bare amorphous Al2O3, etch step *OH + *OH → *O + H2O(g) (H2O forming from OH and a neighbouring OH; once the site has reacted with 2 HF), at a site with one O that starts bonded to H at 0.97, Al at 1.86 and Al at 1.87 Å, whose 0.97 Å bond breaks, 1.11 nm² cell by RPBE//r2SCAN+rVV10 (remark: not checked against measurements; a higher saddle may lie on the way; includes a rearrangement after desorption; one patch of a glass that a learned potential made; the initial surface may have a lower form) -> overall barrier (largest rise from any state to a later one, desorption included) 1.71 eV
gallium mononitride, substitutional Al impurity at the Ga site adjacent to F at an interstitial site, charge 0, spin 1/2, about Cs symmetry, nucleus: Ga with 4 N at 1.94 to 1.95 Å, 1.94 Å from the atom with the most spin, mean of 2 alike by HSE06 (remark: this charge is never the stable one; the isotropic part lacks core polarization) -> isotropic ⁶⁹Ga hyperfine coupling a -64.0 MHz, axial ⁶⁹Ga hyperfine coupling b (A∥ = a + 2b) -1.40 MHz
decomposition of Ni(CO)4* to Ni(CO)3* + CO* on N(CH3)2-covered Ni/Si-terminated NiSi(111) at 2.6 N(CH3)2/nm², slab cell with a surface area of 1.16 nm² by RPBE//rev-vdW-DF2 (remark: the layer rearranges into a higher form than its reference, and a lower one may exist; any barrier to entering the layer is left out) -> energy of the transition state relative to the gas-phase reactant 2.10 eV
amorphous In-Ga oxide (In:Ga = 1:2), O atom (of a hydroxyl; neighbours Ga at 1.87 Å (which has 4 O), In at 2.17 Å (6 O); H at 1.016 Å; 1.02 Å from the defect) at interstitial H (charge +1; as a hydroxyl; nearest metals Ga at 2.3 Å, In at 2.5 Å, Ga at 2.7 Å, Ga at 2.8 Å and In at 3.1 Å), 1 eV broadening, energy scale calibrated to ZnO's measured peak by r2SCAN with half a core hole (remark: not checked against measurements; a learned potential made the glass) -> peak cross-section of the O K-edge absorption (1st of 3 peaks) 0.63 Mb, peak cross-section of the O K-edge absorption (2nd of 3 peaks) 1.75 Mb, peak cross-section of the O K-edge absorption (3rd of 3 peaks) 0.37 Mb
amorphous Ga-Zn mixed oxide with a molar Ga-to-Zn ratio of 2:1, Zn atom (bonded to 4 O; 2.45 Å from the defect) at interstitial H (charge -1; as a hydroxyl; nearest metals Ga at 2.4 Å, Zn at 2.4 Å, Zn at 2.5 Å, Ga at 3.0 Å and Ga at 3.4 Å) by r2SCAN (remark: not checked against measurements; a learned potential made the glass; metals trap two of the electrons; includes a lasting rearrangement of the glass; without the cell's charged background, about 0.2 eV higher per unit of positive charge; with the core hole its sign may differ) -> initial-state Zn 1s binding-energy shift (relative to its element's mean in the defect-free film) 0.17 eV, initial-state Zn 1s binding-energy shift (relative to the same atom without the defect) 0.40 eV
carbon in Fd-3m, Be at a substitutional site, charge 0, spin 1, about Cs symmetry, nucleus: C with 4 C at 1.50 to 1.55 Å, 1.5 Å from the atom with the most spin, mean of 2 alike, the higher in isotropic coupling's size of 2 such by r2SCAN on HSE06 geometries (remark: in a test radical the isotropic part was over 25% off the all-electron value) -> isotropic ¹³C hyperfine coupling a -4.42 MHz, axial ¹³C hyperfine coupling b (A∥ = a + 2b) 1.37 MHz
the aqueous equilibrium [Sr(NH2OH)(H2O)7]²⁺ ⇌ [Sr(NH2OH)(OH)(H2O)6]⁺ + H⁺, ligand, in any protonation state: hydroxylamine by r2SCAN-D4/SMD//B3LYP-D4 with 12 explicit outer waters (remark: the same calculation in ωB97M-V/SMD missed its lab check; the method's mean absolute error on like measurements is 2.6 log units) -> pKa at 25 °C 11.9
freestanding ZrO2 membrane with (001) faces and 6 cation layers, derived from the monoclinic P21/c polymorph, 2 × 1 lateral supercell, no passivation, Mg_Zr ×1 and V_O ×1 per 54 Å² cell, dopants in the mid-slab layers by r2SCAN on r2SCAN+rVV10 geometries (remark: not checked against measurements; the doped film is only metastable) -> solution energy (taking up rock-salt MgO and giving off monoclinic ZrO2) 1.466 eV per Mg, magnitude of the change on doping in the vacuum-level step 0.25 eV
nonpolar Pbcn phase of HfO2 with 6.25% cation-site Al and 3.12% anion-site H substitution, stress-free, Hf30Al2O62H2 SQS supercell, one configuration by r2SCAN+rVV10 -> effective coordination number of Al 4.9, mean bond length of Al 1.888 Å, effective coordination number of Hf 5.8, mean bond length of Hf 2.077 Å, effective coordination number of O 2.9, mean bond length of O 2.062 Å
monoclinic (P21/c) Hf0.75Zr0.25O2 with Ge on 6.25% of the cation sites, stress-free, one quasi-random Hf23Zr7Ge2O64 cell by LDA (remark: not checked against measurements) -> energy relative to the polar Pca21 phase -43.6 meV per formula unit
4H-carborundum, substitutional Mg impurity at the Si site adjacent to a substitutional O impurity at the C site, 4H polytype, 0 charge state, Si site with 4 C neighbors at 1.88–1.89 Å and C site with 4 Si neighbors at 1.88–1.90 Å by r2SCAN (remark: such values missed their lab check) -> initial-state Si 2p binding-energy shift from the perfect crystal (mean over 3 atoms 2.4 Å from the defect's centre) 1.11 eV, initial-state C 1s binding-energy shift from the perfect crystal (mean over 2 atoms 2.6 Å from the defect's centre, the lower in value of 2 sorts there) -1.25 eV, initial-state C 1s binding-energy shift from the perfect crystal (one atom 2.6 Å from the defect's centre, the higher in value of 2 sorts there) -1.14 eV, initial-state C 1s binding-energy shift from the perfect crystal (mean over 4 atoms 3.2 Å from the defect's centre) 0.32 eV, initial-state C 1s binding-energy shift from the perfect crystal (mean over 2 atoms 3.6 Å from the defect's centre) 0.34 eV, initial-state C 1s binding-energy shift from the perfect crystal (mean over 2 atoms 3.8 Å from the defect's centre) 0.28 eV
V_O + N near the interface of a-HfO2 on a-In2O3, d_int = 0.0 Å (in a-HfO2, from interface #1) by r2SCAN (remark: one site in one model; a lower state of another sort isn't counted; a lower structure may be missing; the defect moves or rebonds away from this site; includes a wider rearrangement of the stack; not checked against measurements) -> binding energy (positive if bound) relative to a free N atom (Fermi level at mid-gap of amorphous In2O3) 3.01 eV
zirconium(IV) carbide in Fm-3m, substitutional Pd impurity at the C site by r2SCAN -> Bader charge of Pd -1.24 e, magnetic moment of Pd 0 μB, relaxation volume 14.7 Å³, shortest Pd-Zr distance 2.56 Å
amorphous phase of In-Ga-Zn-O with 1:3:6 cation stoichiometry, H atom (of a hydroxyl; nearest O at 0.980 and 1.89 Å; its O has Ga at 1.92 Å (which has 4 O), Zn at 1.98 Å (4 O)) at interstitial H (charge -1; as a hydroxyl; nearest metals Zn at 2.4 Å, Ga at 2.4 Å, Ga at 2.6 Å, Ga at 2.8 Å and Zn at 3.1 Å) by HSE06 on r2SCAN geometries (remark: such values missed their lab check, which had only other elements; a learned potential made the glass; metals trap two of the electrons, and in HSE06 such forms are almost never as stable as charge +1) -> quadrupole coupling C_Q of ²H 0.247 MHz, field-gradient asymmetry η 0.06
isolated Cr adatom on Ru(0001) by r2SCAN+rVV10 (remark: this method missed its lab check on barriers; functionals disagree on its spin) -> hopping diffusion barrier in the easiest direction 0.161 eV
amorphous In-Zn mixed oxide with a molar In-to-Zn ratio of 1:3, O atom (bonded to 2 In and 2 Zn; 3.88 Å from the defect) at an O vacancy holding one H (charge -1; as H on metal; the missing O was bonded to 1 In and 3 Zn; nearest metals In at 1.7 Å, Zn at 1.9 Å, Zn at 2.0 Å, Zn at 2.2 Å and Zn at 3.1 Å) by r2SCAN (remark: such values missed their lab check; a learned potential made the glass; it may ionize in a larger cell; metals trap two of the electrons, and in HSE06 such forms are almost never as stable as charge +1) -> quadrupole coupling C_Q of ¹⁷O -2.02 MHz, field-gradient asymmetry η 0.79
surface reaction Co(CO)3(NO)(ads) → Co(CO)3(ads) + NO(ads) on Al/Co-terminated CoAl(110) with preadsorbed Co at a coverage of 17.6 nm⁻², slab cell with a surface area of 0.91 nm² by optB88-vdW//rev-vdW-DF2 (remark: the same calculation in rev-vdW-DF2 missed its lab check on clean surfaces' barriers; no saddle was found on the path) -> energy of the proposed path's top relative to the gas-phase reactant -3.10 eV
six-coordinated surface site of GaF3(01-12), reaction Ga(OCH3)2* + F* → Ga vacancy + GaF(OCH3)2(g) at a top Ga atom (originally bonded to 6 F), 2.01 nm² slab cell by RPBE//r2SCAN+rVV10 (remark: not checked against measurements; a state may be metastable) -> desorption energy of the etch product 2.19 eV
hydroxylated m-HfO2(-111) (2.3 terminal OH nm⁻², 2.3 bridging OH nm⁻²), reaction O-H* + AsCl3 → O-AsCl2* + HCl (first ligand exchange), A_cell = 1.31 nm² by r2SCAN+rVV10 (remark: the reference surface relaxed to a lower form; the surface rearranged as it relaxed) -> highest occupied level of the slab (before the step, relative to vacuum) -6.81 eV, lowest unoccupied level of the slab (before the step, relative to vacuum) -2.01 eV, change in the cell's outward dipole (at the transition state, from the surface before the step) -0.70 e Å
gaseous CrOF, name: fluorooxochromium by binary-encounter-Bethe (BEB) theory on G0W0 levels//ωB97X-D3(BJ) (remark: not checked against measurements) -> total electron-impact ionization cross section at 10 eV 0.0182 Å², total electron-impact ionization cross section at 12 eV 0.112 Å², total electron-impact ionization cross section at 15 eV 0.552 Å², total electron-impact ionization cross section at 20 eV 1.80 Å², total electron-impact ionization cross section at 30 eV 3.60 Å², total electron-impact ionization cross section at 50 eV 5.38 Å²
amorphous phase of In-Ga-Zn-O with 2:1:3 cation stoichiometry, Ga atom (bonded to 4 O; to 5 O without the defect; 2.95 Å from the defect) at interstitial H (charge -1; as a hydroxyl; nearest metals Zn at 2.5 Å, Zn at 2.6 Å, In at 2.8 Å, Ga at 3.0 Å and In at 3.2 Å) by HSE06 on r2SCAN geometries (remark: such values missed their lab check; a learned potential made the glass; it may ionize in a larger cell; metals trap two of the electrons, and in HSE06 such forms are almost never as stable as charge +1; includes a lasting rearrangement of the glass) -> quadrupole coupling C_Q of ⁷¹Ga 19.4 MHz
gaseous Ni(CO), name: carbonylnickel by binary-encounter-Bethe (BEB) theory on G0W0 levels//ωB97X-D3(BJ) (remark: not checked against measurements) -> total electron-impact ionization cross section at 50 eV 7.42 Å², total electron-impact ionization cross section at 70 eV 8.18 Å², total electron-impact ionization cross section at 100 eV 8.50 Å², total electron-impact ionization cross section at 200 eV 7.78 Å², total electron-impact ionization cross section at 500 eV 5.34 Å², total electron-impact ionization cross section at 1000 eV 3.49 Å²
N vacancy close to the GaN(1-100)/Si3N4 interface, distance from interface 2 into GaN = 1.6 Å, 4 bonds to Ga by HSE06 (remark: one site in one model; this method missed its lab check) -> isotropic Ga-69 hyperfine coupling of the atom with the most spin (charge state -2) 2900.6 MHz
the gas-phase reaction Hf(CH3O)(MeCp)2(CH3) + Si(O)(OSiH3)2 → Hf(OSi(OCH3)(OSiH3)2)(MeCp)2(CH3), second reactant: a molecular model of a silanone, which is an Si=O; surface modeled: silica by collision theory for hard spheres 5 Å across (remark: not checked against measurements; no saddle was found, and the real rate may be far lower) -> log10 of an upper bound on the rate constant in cm³ molecule⁻¹ s⁻¹ (100 °C, high-pressure limit) -9.7, log10 of an upper bound on the rate constant in cm³ molecule⁻¹ s⁻¹ (200 °C, high-pressure limit) -9.6, log10 of an upper bound on the rate constant in cm³ molecule⁻¹ s⁻¹ (300 °C, high-pressure limit) -9.6, log10 of an upper bound on the rate constant in cm³ molecule⁻¹ s⁻¹ (400 °C, high-pressure limit) -9.5
monoclinic zirconium(IV) oxide, substitutional Cl impurity at the O site adjacent to a substitutional Y impurity at the Zr site, charge -1, spin 1/2, on the O site with 3 Zr at a mean 2.09 Å, about C1 symmetry, nucleus: O with 4 Zr at 2.15 to 2.29 Å, 3.76 Å from the atom with the most spin by r2SCAN on HSE06 geometries -> quadrupole coupling eQVzz/h of ¹⁷O -0.41 MHz, net spin on the atom (in its Voronoi cell) 0.023 electrons
diamond cubic Si in Fd-3m, Ga on Si's site next to Se on Si's site, charge 0, spin 1/2, about C3v symmetry, nucleus: Si with 4 Si at 2.35 to 2.36 Å, 3.86 Å from the atom with the most spin, mean of 3 alike by HSE06 (remark: probably depends on the cell's size; the isotropic part lacks core polarization) -> principal ²⁹Si hyperfine value (smallest in size) -9.83 MHz, principal ²⁹Si hyperfine value (middle in size) -10.0 MHz, principal ²⁹Si hyperfine value (largest in size) -11.9 MHz
a-SnO2, one H2O molecule, at the minimum-energy site of one simulation cell, centre 1.91 Å from the closest atom of the guest-free glass, closest contact H···O = 1.34 Å by PBE0-D3(BJ) on r2SCAN+rVV10 geometries (remark: not checked against measurements; a learned potential made the glass; for the intact gas, which may also react with the glass) -> solution energy (from the free gas, negative if bound) -0.79 eV
TiRu in Pm-3m, substitutional Ta impurity at the Ru site, chemical potentials bounded by the elemental phases or spontaneous vacancy formation, competing compounds not considered by r2SCAN (remark: not checked against measurements) -> solution energy (Ru-rich, Ta from bulk Ta) 2.20 eV, solution energy (Ti-rich, Ta from bulk Ta) 0.51 eV
OH-terminated SiO2(101) (α-cristobalite, single silanols, 4.9 OH nm⁻²), etch step (*NH)2(*O)SiF + HF(g) + NH3(g) → (*NH)2SiF2 + *OH + NH3(g) (HF breaking the Si-O back bond, with NH3 as the proton's relay; NH in place of two of the site's O neighbours), A_cell = 1.63 nm² by r2SCAN+rVV10 -> length of the new Si-F bond in the product 1.61 Å, length of the new O-H bond in the product 0.97 Å
initially clean Cu(111) with 4.6 Br atoms added per nm², recoil ejection of CuBr from the surface, kick along the outward normal to the group CuBr as a whole with ligands that it shared with its neighbours, which has 9 Cu-Cu and 2 Br-Cu bonds to the surface and whose Cu lies 2.02 Å below the highest atom, 0.66 nm² cell at 0 K by r2SCAN (remark: this method missed its lab check on differences between elements' cohesive energies) -> frozen-atom removal energy (to take neutral CuBr far away with every atom frozen) 4.84 eV
O vacancy near the amorphous ZrO2/amorphous SiO2 interface, 2.7 Å from interface 2 in a-SiO2, coordinated by 2 Si, E_F at the a-ZrO2 VBM, chemical potential referenced to O2 molecules by r2SCAN (remark: one site in one model; not converged with the cell's size; not checked against measurements) -> formation energy (charge +2) 1.55 eV, formation energy (charge +1) 4.21 eV
layered hexagonal phase of ZnO with a cadmium cation fraction of 25%, constrained to stay flat, +2% biaxial strain relative to the wurtzite phase's (0001) plane, one Zn36Cd12O48 SQS cell by HSE06 on r2SCAN+rVV10 geometries (remark: not checked against measurements) -> energy relative to the wurtzite film 174.4 meV per formula unit